Computed values

crystal, space group, case, method, remark, result
Sc₂GeSe, "R3̄m, #166", -, r2SCAN, -, thermal expansion coefficient along the a axis at room temperature 11.2 ppm/°C; thermal expansion coefficient along the b axis at room temperature 11.2 ppm/°C; α_c(300 K) 13.0 ppm/°C
AgGaTeS, "Cc, #9", -, r2SCAN and r2SCAN+rVV10, signs depend on the cell's orientation, clamped-ion electro-optic coefficient r42 -3.89 pm/V; clamped-ion electro-optic coefficient r51 3.50 pm/V; clamped-ion electro-optic coefficient r23 -3.82 pm/V; clamped-ion electro-optic coefficient r13 3.44 pm/V; clamped-ion electro-optic coefficient r53 2.19 pm/V; clamped-ion electro-optic coefficient r31 2.07 pm/V
Cu2CdSiTeS3, Cm, -, r2SCAN, -, "max. thickness-shear k² 2.0 %; max. e31,f (clamped film) 0.29 C/m²; highest figure of merit for piezoelectric energy harvesting 0.88 GPa"
YRh3Si2, Imma, -, r2SCAN, -, relative increase in electrical resistivity with temperature at room temperature 0.37 % per K; resistivity ρ at T = 77 K 3.9 μΩ-cm; 8 nm wire resistivity at room temperature along the best of three axes 26 μΩ-cm; 300 K current-weighted mean free path of conduction electrons 17 nm; Drude lifetime τ_D at room temperature 28 fs; κ_el at room temperature from the Wiedemann–Franz relation 32 W m⁻¹ K⁻¹
strontium metasilicate (SrSiO₃), "Pm3̄m, #221", mobile electrons, HSE06+SOC, -, "Seebeck coefficient (1e+18 cm⁻³ doping, 300 K) -352 μV K⁻¹; Seebeck coefficient (1e+19 cm⁻³ doping, 300 K) -167 μV K⁻¹; Seebeck coefficient (1e+20 cm⁻³ doping, 300 K) -47 μV K⁻¹"
In₄SbAs₃, "P4̄3m, #215", for T = 300 K, r2SCAN+rVV10, -, cubic anharmonicity of the forces at classical thermal amplitudes as a percentage of the harmonic term 19; % of heat-carrying phonon scattering from 4ph processes 22; 100 × κ_C/(κ_P + κ_C) 1
Ag₂MnF₆, "C2/m, #12", -, HSE06, -, high-frequency dielectric constant 3.20; refractive index 1.79; n_max − n_min 0.039; reflectance R (hν < E_g) 0.080; electronic polarisability 12.3 Å³ per formula unit
silver hexafluoroarsenate (AgAsF₆), "R3̄, #148", -, r2SCAN, -, high-frequency dielectric constant 2.23; vibrational part of the static dielectric constant 2.62; refractive index 1.49; n_max − n_min 0.016; reflectance R (hν < E_g) 0.039; electronic polarisability 7.77 Å³ per formula unit
Nb₃Au₂, "I4/mmm, #139", -, r2SCAN, -, ρ_a(300 K) 26 μΩ-cm; electrical resistivity along the c axis at room temperature 38 μΩ-cm
DyMoB₄, "Pbam, #55", for T = 600 K, r2SCAN, -, phonon frequency below which 50% of the heat is carried for a grain size of 100 nm 105 1/cm; phonon frequency below which 90% of the heat is carried for a grain size of 100 nm 435 1/cm
Rb₂CoO₃, "Cmce, #64", -, r2SCAN+U, without LO-TO splitting, highest optical phonon frequency at Γ 743 1/cm
NbSbF₁₀, "P1̄, #2", -, r2SCAN and r2SCAN+rVV10, -, static ε_r 5.5
Ca2LaSbO6, Pc, -, HSE06, -, high-frequency dielectric constant 3.62; refractive index 1.90; n_max − n_min 0.025; reflectance R (hν < E_g) 0.097; electronic polarisability 15.2 Å³ per formula unit
Ag2HfAs2O6, C2/m, holes, r2SCAN+SOC, -, "Seebeck coefficient (1e+18 cm⁻³ doping, 600 K) 604 μV K⁻¹; Seebeck coefficient (1e+19 cm⁻³ doping, 600 K) 407 μV K⁻¹; Seebeck coefficient (1e+20 cm⁻³ doping, 600 K) 218 μV K⁻¹; Seebeck coefficient (1e+21 cm⁻³ doping, 600 K) 83 μV K⁻¹"
Ca2(SO3)(SO4), P-1, holes, r2SCAN+SOC, "The holes are so heavy that they may hop rather than move in bands, which the calculation assumes", "Seebeck coefficient (1e+18 cm⁻³ doping, 300 K) 694 μV K⁻¹; Seebeck coefficient (1e+19 cm⁻³ doping, 300 K) 495 μV K⁻¹; Seebeck coefficient (1e+20 cm⁻³ doping, 300 K) 298 μV K⁻¹; Seebeck coefficient (1e+21 cm⁻³ doping, 300 K) 107 μV K⁻¹"
platinum(II) sulfide (PtS), "P4₂/m, #84", mobile electrons, r2SCAN+SOC, "The undoped crystal's own electrons and holes change the coefficient by 10 μV/K or more up to 10¹⁹ per cm³ at 600 K and up to 10²⁰ at 900 K, and the second set's often at heavier doping and lower temperature too. Those values hang on the gap, and on giving electrons and holes the same relaxation time. r2SCAN usually makes a gap too narrow. HSE06 gives these bands a gap of 1.19 eV", "Seebeck coefficient (1e+18 cm⁻³ doping, 600 K) -149 μV K⁻¹; Seebeck coefficient (1e+19 cm⁻³ doping, 600 K) -305 μV K⁻¹; Seebeck coefficient (1e+20 cm⁻³ doping, 600 K) -171 μV K⁻¹; Seebeck coefficient (1e+21 cm⁻³ doping, 600 K) -79 μV K⁻¹"
Mg₂HfO₄, "Fd3̄m, #227", -, r2SCAN, -, frequency of the highest phonon mode 785 1/cm; average phonon frequency 378 1/cm; Debye temperature from the first moment of the phonon density of states 725 K; maximum phonon gap width Δω_max 55 1/cm; vibrational zero-point energy 70.2 meV per atom; specific heat at constant volume at 298 K 0.449 J/g·K
Ba₂RuH₆, "Fm3̄m, #225", mobile electrons, r2SCAN+SOC, -, "Seebeck coefficient (1e+18 cm⁻³ doping, 600 K) -742 μV K⁻¹; Seebeck coefficient (1e+19 cm⁻³ doping, 600 K) -544 μV K⁻¹; Seebeck coefficient (1e+20 cm⁻³ doping, 600 K) -346 μV K⁻¹; Seebeck coefficient (1e+21 cm⁻³ doping, 600 K) -151 μV K⁻¹"
BaCaZnSb2, Cmc21, at 300 K, r2SCAN+rVV10, -, cubic anharmonicity of the forces at classical thermal amplitudes as a percentage of the harmonic term 20; % of heat-carrying phonon scattering from 4ph processes 10; 100 × κ_C/(κ_P + κ_C) 6
Cs2NaErF6, Fm-3m, holes, r2SCAN+SOC, "The holes are so heavy that they may hop rather than move in bands, which the calculation assumes", "Seebeck coefficient (1e+18 cm⁻³ doping, 900 K) 948 μV K⁻¹; Seebeck coefficient (1e+19 cm⁻³ doping, 900 K) 750 μV K⁻¹; Seebeck coefficient (1e+20 cm⁻³ doping, 900 K) 552 μV K⁻¹; Seebeck coefficient (1e+21 cm⁻³ doping, 900 K) 353 μV K⁻¹"
ScAlO3, P21/m, -, r2SCAN, -, F_vib including zero-point energy at 50 K 81 meV per atom; F_vib including zero-point energy at 100 K 81 meV per atom; F_vib including zero-point energy at 200 K 76 meV per atom; F_vib including zero-point energy at 298 K 65 meV per atom; F_vib including zero-point energy at 600 K -2 meV per atom; F_vib including zero-point energy at 1000 K -144 meV per atom
Sr₂Co(OH)₆, "P2₁/c, #14", -, r2SCAN+U, without LO-TO splitting, highest optical phonon frequency at Γ 3706 1/cm
TlNdMo₂O₈, "P4/nnc, #126", -, r2SCAN, 4f levels left out, convex hull distance ΔE_hull 0.0 meV per atom; theoretical density 5.86 g cm⁻³; E_form (SOC) -2.413 eV/atom
2H-silver indium oxide, "P6₃/mmc, #194", mobile electrons, r2SCAN+SOC, "The undoped crystal's own electrons and holes change the coefficient by 10 μV/K or more up to 10¹⁹ per cm³ at 900 K, and the second set's often at heavier doping and lower temperature too. Those values hang on the gap, and on giving electrons and holes the same relaxation time. r2SCAN usually makes a gap too narrow. HSE06 gives these bands a gap of 1.64 eV", "Seebeck coefficient (1e+18 cm⁻³ doping, 600 K) -434 μV K⁻¹; Seebeck coefficient (1e+19 cm⁻³ doping, 600 K) -247 μV K⁻¹; Seebeck coefficient (1e+20 cm⁻³ doping, 600 K) -93 μV K⁻¹"